DFT results

α-cristobalite SiO<sub>2</sub>(101) surface with 4.9 single silanol groups per nm², band of the Si-O stretch of O bonded to Ru and Si (one mode per cell) at the reacting site after the step O-H* + Ru(EtCp)(dmpd) → O-Ru(EtCp)* + Hdmpd (dmpd = 2,4-dimethylpentadienyl), 1.6 nm² cell by r²SCAN+rVV10 (remark: the product may have lower forms) -> mean internuclear distance r of the bonds taking part in the stretch 1.592 angstrom, Cartesian harmonic force constant k coupling the two atoms along their bond 31.0 eV/Å², contribution of the assigned motion to the band 67 %
H/Si(001)-(2×1) (fully covered apart from the reacting sites), band of the symmetric Si-H stretch of SiH3 bonded to Ge (mixed with the antisymmetric Si-H stretch of SiH3 bonded to Si; 2 modes per cell) at the reacting site after the step Si2H6(g) → SiH3* + SiH3* (at neighbouring atoms of two dimers in one row (bare Si and bare Ge)), 2.4 nm² cell by r²SCAN+rVV10 (remark: the product may have lower forms) -> mean internuclear distance r of the bonds taking part in the stretch 1.485 angstrom, Cartesian harmonic force constant k coupling the two atoms along their bond 16.7 eV/Å², contribution of the assigned motion to the band 53 %